PET-OMAD-S (machine-learned potential) run on Mg3CdZn4Se8 (space group P3m1) finished: elastic modulus C44 = 15.07 GPa, Poisson's ratio (Voigt–Reuss–Hill average) = 0.343, polycrystalline P-wave velocity = 4.140 km/s, v_t (polycrystal) = 2.022 km/s, Debye temperature from elastic constants = 233.0 K
DFT (PBEsol) run on InCu3O2 (space group R-3m), external pressure of 5 GPa finished: electronic density of states near the Fermi level (within about 0.2 eV) = 0.113 states/eV per atom, free-carrier plasma energy averaged over all directions = 2.275 eV, bare in-plane plasma frequency ω_p,ab = 2.548 eV, intraband plasma frequency ω_p (E ∥ c) = 1.595 eV, directionally averaged resistivity–mean free path product = 53.68 10⁻¹⁶ Ω m², product of resistivity and electron mean free path in the ab plane = 43.91 10⁻¹⁶ Ω m²
MACE-MPA-0 (machine-learned potential) run on LuYInGa (space group P4mm) (remark: doubtful: it relaxed to a cell whose proportions differ from the given one's by over 8%; without LO-TO splitting) finished: highest phonon wavenumber at q = 0 (without LO–TO splitting) = 132 cm-1
PET-MAD-S 1.6 (machine-learned potential) run on Ti3NbRu4 (space group Pmmm) finished: bulk modulus = 162 GPa
r2SCAN meta-GGA run on FeCu2In4 (space group I4/mmm) (remark: not the ground state) finished: net magnetic moment μ = 0.29 μB per atom
BEEF-vdW run on Rb2SBr4I2 (space group C2/m) (remark: doubtful) finished: direction-averaged hole mass m_h (harmonic mean) = 1.075 m_e
PET-OMAD-S+D3(BJ) (machine-learned potential) run on MgHgZn2S4 (space group P-4m2) finished: formation energy from the elements = -0.85 eV per atom
r2SCAN meta-GGA run on BaPtH4 (space group Immm) (remark: doubtful) finished: ρ_calc = 6.567 g/cm3
SevenNet-l3i5 (machine-learned potential) run on Sc3Rb2CuO6 (space group C2/m) finished: Debye temperature from elastic constants = 360.1 K
PET-OMat-S (machine-learned potential) run on Sn3PbSi2 (space group Imm2), +2.4% biaxial strain in the (100) plane finished: average volume per atom = 32.7 A^3/atom
DFT-LDA run on Ga7As6N (space group I-4m2) (remark: doubtful: it includes the strain energy of another functional's geometry) finished: formation energy from the elements = -0.26 eV per atom
r2SCAN meta-GGA run on GaAl2BN4 (space group I-4), at 4 GPa finished: lattice parameter a = 4.208 Å, unit-cell edge length c = 8.338 Å, ρ_calc = 4.286 g/cm3, average nearest-neighbor distance ⟨d_NN⟩ = 1.721 Å, shortest bond length from Ga to its first coordination sphere = 1.922 Å, longest Ga–X distance (X = first-shell neighbor) = 1.922 Å